DFT results

crystal	symmetry	case	functional	remark	formation energy E_f [eV]
AlAu2	Cmc21	neutral Au monovacancy (V_Au) (10-fold site), 36-atom cell, Al-rich	r2SCAN	-	0.22
CuTe2Se2	P-1	neutral Te monovacancy (V_Te), 30-atom cell, from the pure elements	PBEsol	-	0.64
Ag2Pd9Pt	P4/mmm	neutral Ag-on-Pd antisite (Ag_Pd) (site 2 of 4), 24-atom cell, from the pure elements	r2SCAN	-	-0.11
Sn7Si5	Pm	neutral Sn monovacancy (V_Sn) (site 7 of 7), 24-atom cell, Si-rich	r2SCAN+rVV10	doubtful: it includes the strain energy of another functional's geometry	3.12
Pt5InBi	P4/mmm	neutral In vacancy, 28-atom cell, from the pure elements	PET-MAD-S 1.6 (machine-learned potential)	-	2.73
In2Al4As3Sb3	P3m1	neutral Sb-on-In antisite (next to 4 As), 48-atom cell, from the pure elements	r2SCAN	doubtful: it includes the strain energy of another functional's geometry	2.26
tetragonal platinous sulfide	-	neutral native Pt interstitial (Pt_i), under +1.5% of biaxial strain in the (001) plane, 32-atom cell, Pt-rich	PBEsol	-	2.99
Zn8Ir4Sr	C2/m	neutral N interstitial (N_i), 26-atom cell, from the pure elements	PBEsol	-	1.36
BiSn2LiSe4	P2/m	neutral Bi-on-Li antisite (Bi_Li), 32-atom cell, from the pure elements	PBEsol	-	2.10
Au4Ga3Sn3	P3m1	neutral Au vacancy (site 1 of 4), 40-atom cell, from the pure elements	r2SCAN	doubtful	0.54
Al9Y2Sr	R-3m	neutral native Y interstitial (Y_i), 48-atom cell, from the pure elements	HSE06	doubtful: it includes the strain energy of another functional's geometry	3.19
AlGa5PSb5	P1	neutral P-on-Ga antisite (P_Ga) (site 4 of 5), 24-atom cell, from the pure elements	PET-OMat-S (machine-learned potential)	-	1.67
Nb2HfSr3O9	P4/mmm	neutral Nb monovacancy (V_Nb), 30-atom cell, from the pure elements	PBEsol	-	5.97
Ga2InN2As	P3m1	neutral N monovacancy (V_N) (next to 4 Ga), 48-atom cell, from the pure elements	LDA	doubtful: it includes the strain energy of another functional's geometry	1.37
La4As3Se	P2/c	neutral As-on-Se antisite (As_Se), 32-atom cell, from the pure elements	MS0	doubtful: it includes the strain energy of another functional's geometry	1.09
La4Ba	I4/mmm	neutral native Ba interstitial (Ba_i), 25-atom cell, La-rich	HSE06	doubtful: it includes the strain energy of another functional's geometry	1.53
Ta3Nb2N5	P-6m2	neutral N vacancy (next to 3 Nb and 3 Ta), 40-atom cell, from the pure elements	r2SCAN+SOC	-	5.00
Zr3Hf3CN3	P1	neutral Hf monovacancy (V_Hf) (site 3 of 3), 30-atom cell, from the pure elements	PET-OMAD-S (machine-learned potential)	-	2.82
LiFrPo	P4/nmm	neutral Fr monovacancy (V_Fr), 24-atom cell, from the pure elements	r2SCAN	-	2.54
Ti5Ge2Sb	I4/mcm	neutral Sb-on-Ge antisite (Sb_Ge), 32-atom cell, from the pure elements	PBEsol	-	0.74
Ti5TaAl6	Cmmm	neutral Ti vacancy (next to 8 Al, 1 Ta and 3 Ti), 36-atom cell, from the pure elements	LDA	doubtful: it includes the strain energy of another functional's geometry	2.35
Fe2MnTi3	P4/mmm	neutral Fe-on-Mn antisite (Fe_Mn), 24-atom cell, from the pure elements	r2SCAN	doubtful	-0.18
Rb3FrTe2	P-4m2	neutral Rb monovacancy (V_Rb) (site 3 of 3), 24-atom cell, from the pure elements	LDA	doubtful: it includes the strain energy of another functional's geometry	2.76
VCr3InTe8	R3m	neutral Te monovacancy (v_Te) (next to 3 Cr), 26-atom cell, from the pure elements	vdW-DF2	doubtful: it includes the strain energy of another functional's geometry	1.69